{"compound": "CaMgAu", "space_group": "Pnma", "method": "r²SCAN", "minimum plasma energy over polarizations [eV]": 4.17, "solar-weighted absorptance of a planar surface [%]": 29, "plasmonic quality factor −ε1/ε2 at 350 nm": 1.41, "reflectance R at λ = 350 nm [%]": 62, "visible light transmission (VLT) at 10 nm film thickness [%]": 29, "polarization-dependent reflectance difference (350 nm) [points]": 12}
{"compound": "hexagonal La2In2I", "space_group": "P6_3/mmc, No. 194", "system": "wavelength: 633, thickness: 10", "method": "r²SCAN+rVV10", "minimum plasma energy over polarizations [eV]": 2.37, "reflectance R at λ = 633 nm [%]": 48, "plasmonic quality factor −ε1/ε2 at 633 nm": 0.00, "CIELAB L*": 73, "CIELAB a*": 1, "b*": 3}
{"compound": "trigonal Cs4HgC16", "space_group": "P-3m1, No. 164", "system": "wavelength: 633, thickness: 10", "method": "PBEsol", "minimum plasma energy over polarizations [eV]": 0.64, "ωp,mid/ωp,max (principal values)": 1, "spectral width of the transparent region above the lowest plasmon frequency [eV]": 0.11, "reflectance R at λ = 633 nm [%]": 39, "plasmonic quality factor −ε1/ε2 at 633 nm": 0.34, "CIELAB L*": 44}
{"compound": "rhombohedral ZnHf2N3", "space_group": "R3m, No. 160", "system": "wavelength: 633, thickness: 10", "method": "PBEsol", "minimum plasma energy over polarizations [eV]": 1.90, "spectral width of the transparent region above the lowest plasmon frequency [eV]": 0.33, "reflectance R at λ = 633 nm [%]": 28, "plasmonic quality factor −ε1/ε2 at 633 nm": 0.00, "CIELAB L*": 67, "CIELAB a*": -10}
{"compound": "rhombohedral PdCu4Ga2", "space_group": "R-3m, No. 166", "system": "wavelength: 800, thickness: 10", "method": "PBEsol", "minimum plasma energy over polarizations [eV]": 7.41, "ωp,mid/ωp,max (principal values)": 1, "reflectance R at λ = 800 nm [%]": 89, "plasmonic quality factor −ε1/ε2 at 800 nm": 3.97, "CIELAB L*": 78, "CIELAB a*": 9}
{"compound": "half-Heusler MgNiSb", "method": "r²SCAN", "minimum plasma energy over polarizations [eV]": 5.88, "solar-weighted absorptance of a planar surface [%]": 45, "visible light transmission (VLT) at 200 nm film thickness [%]": 7}
{"compound": "orthorhombic LiMg2Pd3Sb3", "space_group": "Imm2, No. 44", "method": "r²SCAN", "minimum plasma energy over polarizations [eV]": 6.10, "solar-weighted absorptance of a planar surface [%]": 28, "plasmonic quality factor −ε1/ε2 at 633 nm": 3.80, "reflectance R at λ = 633 nm [%]": 84, "visible light transmission (VLT) at 10 nm film thickness [%]": 82}
{"compound": "Pd2Cu2Zn3Sn", "space_group": "Fmmm", "system": "wavelength: 800, thickness: 10", "method": "PBEsol", "minimum plasma energy over polarizations [eV]": 7.08, "reflectance R at λ = 800 nm [%]": 84, "plasmonic quality factor −ε1/ε2 at 800 nm": 2.28, "CIELAB L*": 81, "CIELAB a*": -1, "b*": 14}
{"compound": "tetragonal Li4AgH3", "space_group": "I4mm, No. 107", "method": "r²SCAN", "minimum plasma energy over polarizations [eV]": 1.85, "solar-weighted absorptance of a planar surface [%]": 55, "ωp,mid/ωp,max (principal values)": 1}
{"compound": "tetragonal Ba5Mg30P7", "space_group": "P4/mmm, No. 123", "system": "wavelength: 532, thickness: 10", "method": "PBEsol", "minimum plasma energy over polarizations [eV]": 0.31, "ωp,mid/ωp,max (principal values)": 1, "reflectance R at λ = 532 nm [%]": 66, "plasmonic quality factor −ε1/ε2 at 532 nm": 1.20, "CIELAB L*": 86, "CIELAB a*": 0.00}
{"compound": "hexagonal Ca3Pt2AuAs3", "space_group": "P-6m2, No. 187", "system": "wavelength: 633, thickness: 10", "method": "r²SCAN+rVV10", "minimum plasma energy over polarizations [eV]": 1.02, "reflectance R at λ = 633 nm [%]": 38, "plasmonic quality factor −ε1/ε2 at 633 nm": 0.00, "CIELAB L*": 69, "CIELAB a*": -3, "b*": 5}
{"compound": "cubic LiCuSn", "space_group": "F-43m, No. 216", "system": "wavelength: 633, thickness: 10", "method": "PBEsol", "minimum plasma energy over polarizations [eV]": 7.63, "ωp,mid/ωp,max (principal values)": 1, "reflectance R at λ = 633 nm [%]": 91, "plasmonic quality factor −ε1/ε2 at 633 nm": 4.86, "CIELAB L*": 95, "CIELAB a*": -6}
{"compound": "Cs2Ag2Cl", "space_group": "P4/mmm", "method": "r²SCAN", "minimum plasma energy over polarizations [eV]": 0.93, "solar-weighted absorptance of a planar surface [%]": 48, "plasmonic quality factor −ε1/ε2 at 633 nm": 0.47, "reflectance R at λ = 633 nm [%]": 53, "visible light transmission (VLT) at 10 nm film thickness [%]": 84}
{"compound": "tetragonal Li3Pb4", "space_group": "P4/mmm, No. 123", "method": "r²SCAN", "minimum plasma energy over polarizations [eV]": 9.00, "solar-weighted absorptance of a planar surface [%]": 4, "plasmonic quality factor −ε1/ε2 at 250 nm": 0.07, "reflectance R at λ = 250 nm [%]": 35, "visible light transmission (VLT) at 10 nm film thickness [%]": 39, "polarization-dependent reflectance difference (250 nm) [points]": 3}
{"compound": "rhombohedral Li3Zn", "space_group": "R-3m, No. 166", "method": "r²SCAN", "minimum plasma energy over polarizations [eV]": 4.09, "solar-weighted absorptance of a planar surface [%]": 20, "plasmonic quality factor −ε1/ε2 at 300 nm": 1.00, "reflectance R at λ = 300 nm [%]": 58, "visible light transmission (VLT) at 10 nm film thickness [%]": 56}
{"compound": "MgIrAl2", "space_group": "Cmcm", "system": "wavelength: 532, thickness: 10", "method": "PBEsol", "minimum plasma energy over polarizations [eV]": 2.86, "reflectance R at λ = 532 nm [%]": 54, "plasmonic quality factor −ε1/ε2 at 532 nm": 0.25, "CIELAB L*": 80, "CIELAB a*": 3, "b*": 8}